Calculated properties

Sr3BiN (Pm-3m), interstitial Sr
functional: hybrid DFT (HSE06)
remark: further charges may be stable
transition level above valence band (+2/+1): 0.90 eV
transition level below conduction band (+2/+1): 0.02 eV
transition level above valence band (+1/0): 0.92 eV
transition level below conduction band (+1/0): 0.00 eV

GaAl3N4 (Pmn21), C on N's site, site 2a at 0 0.17 0.39, in the growth that favours it most
functional: r2SCAN with HSE06 band edges
formation energy with Fermi level in mid gap: 2.69 eV

LaPS4 (I41/acd), Mg on La's site, site 8a at 0 0.25 0.38, in the growth that favours it most
functional: r2SCAN+rVV10 with HSE06 band edges
formation energy with Fermi level in mid gap: 0.72 eV

Zn2SeS (R3m), self-trapped electron
functional: DFT (r2SCAN)
remark: no self-trapped carrier was found
trapping energy: 0.00 eV

Na2Li2B2O5 (Cmcm, orthorhombic), (100) slab, Na2Li2B2O5 termination above Na2Li2B2O5, from the bulk band edges
functional: hybrid DFT (HSE06)
ionization potential: 6.69 eV

Rb3GePSe7 (P-1, triclinic), fluorine on the selenium site, 2i, frac. coords. 0.46 0.08 0.28, growth conditions minimizing the defect's E_form
functional: r2SCAN+rVV10 with HSE06 band edges
formation energy with Fermi level at valence band top (charge +1): -0.13 eV
formation energy with Fermi level at valence band top (charge 0): 1.07 eV
formation energy with Fermi level at valence band top (charge -1): 3.18 eV

pseudocubic Si3P4 (P-43m), O on P's site
functional: DD-RSH-CAM
transition level above valence band (+1/0): 0.58 eV
transition level below conduction band (+1/0): 0.34 eV
transition level above valence band (0/-1): 0.85 eV
transition level below conduction band (0/-1): 0.07 eV

w-aluminum nitride, nitrogen interstitial adjacent to silicon on the aluminum site
functional: DFT (r2SCAN)
binding energy (positive if they attract) (Si_Al(+1) + N_i(+1) → Si_Al–N_i(+2)): -0.61 eV
binding energy (positive if they attract) (Si_Al(+1) + N_i(0) → Si_Al–N_i(+1)): 0.28 eV
binding energy (positive if they attract) (Si_Al(+1) + N_i(-1) → Si_Al–N_i(0)): 1.23 eV